Calculated properties

CaPtCuGa$_2$ [I$\bar{4}$m2, no. 119], (100) face, 8.2 Å thick / BEEF-vdW / work function 3.85 eV
SrMgAu$_5$ [I$\bar{4}$m2, no. 119], (100) face, 10.7 Å thick / PBEsol / work function 4.44 eV
CuAl$_2$AsSe$_2$ [I$\bar{4}$m2, no. 119], (100) face, 9.9 Å thick / rev-vdW-DF2 / work function 4.70 eV
HfZrMo, slab model of the (100) surface, t ≈ 8 Å, outermost Zr atoms replaced with Ti / PBEsol / work function 3.47 eV
WPt5 [Cmmm], (010) surface, 17.6 Å film / optB88-vdW / work function 4.99 eV
Ca$_3$Pd$_2$Au [P4/mmm, no. 123], (110) face, 4.9 Å thick / r2SCAN+SOC / work function 2.69 eV
Hf$_4$ZnAlN$_2$ [P$\bar{6}$m2, no. 187], (11$\bar{2}$0) face, 4.8 Å thick / r2SCAN / work function 3.60 eV
Nb2WMo6 [C2/m], (100) surface, 12.1 Å film / r2SCAN / work function 3.90 eV